Calculated properties

AgIn2Te3I [P1, no. 1], neutral Te antisite on the I site (Te_I), 28 atoms per supercell by DFT (PBEsol) (remark: doubtful) => total spin magnetic moment of the cell 0.482 μ_B, maximum atom-resolved spin moment 0.134 μ_B
Na8SbSe7 [P-6m2], close pair by r2SCAN meta-GGA => total spin magnetic moment of the cell 2 μ_B, maximum atom-resolved spin moment 0.358 μ_B
CuMn2Se4 [I41/amd, no. 141], Co substitutional on Mn (Co_Mn), 1/8 substitution by HSE12s => total spin magnetic moment of the cell 24 μ_B, maximum atom-resolved spin moment 4.319 μ_B
KNaPdSe2 [Cmc21, no. 36], Ag substitutional on Pd (Ag_Pd), 1/6 substitution by r2SCAN meta-GGA => total spin magnetic moment of the cell 1 μ_B, maximum atom-resolved spin moment 0.183 μ_B
wolframite-type MgWO4 [P2/c], Nb substituting for W, 1 in 4 by r2SCAN meta-GGA => total spin magnetic moment of the cell 1 μ_B, maximum atom-resolved spin moment 0.372 μ_B
ordered Mg0.5Cd0.5S [P-4m2, no. 115], neutral Cd vacancy (V_Cd), 32 atoms per supercell by r²SCAN+rVV10 => total spin magnetic moment of the cell 2 μ_B, maximum atom-resolved spin moment 0.248 μ_B
Mg7BiTe8 [P-4m2, no. 115], widely separated impurity pair by MS-B86bl => total spin magnetic moment of the cell 2 μ_B, maximum atom-resolved spin moment 0.293 μ_B
ZnIn2GeO6 [R3], Cd substituting for In (site 1 of 2), 1 in 8 by r2SCAN meta-GGA => total spin magnetic moment of the cell 1 μ_B, maximum atom-resolved spin moment 0.118 μ_B
VNICl3, S substitutional on Cl (S_Cl) (site 3 of 3) in a sheet, S doping level: 16.7% by DFT-LDA (remark: doubtful) => total spin magnetic moment of the cell 0.018 μ_B, maximum atom-resolved spin moment 0.003 μ_B
K6InTe4Cl [P63mc, no. 186], Bi substitutional on Te (Bi_Te) (4-fold site), 1/16 substitution by r2SCAN meta-GGA => total spin magnetic moment of the cell 1 μ_B, maximum atom-resolved spin moment 0.362 μ_B
FeAsO4 [P-1], neutral Li interstitial, 36-atom cell by r2SCAN meta-GGA (remark: doubtful) => total spin magnetic moment of the cell 0.176 μ_B, maximum atom-resolved spin moment 3.949 μ_B
InGa4NAs4 [Cm, no. 8], neutral As antisite on the Ga site (As_Ga) (site 4 of 4), 30 atoms per supercell by AM05 (remark: doubtful: the k-mesh, or the interpolation on it, may be too coarse) => total spin magnetic moment of the cell 0.223 μ_B, maximum atom-resolved spin moment 0.020 μ_B